First-principles data

1. GeSn2N4 (No. 11): PBE mean Sn-site bond distance (CN = 4) 2.041 Å
2. Ge3Sn (No. 12): PBE mean Sn-site bond distance (CN = 4) 2.705 Å
3. ZrSnSi2O8 (Pm): PBEsol mean Sn-site bond distance (CN = 4) 2.001 Å
4. SnCO4 (No. 5): PBE mean Sn-site bond distance (CN = 4) 2.015 Å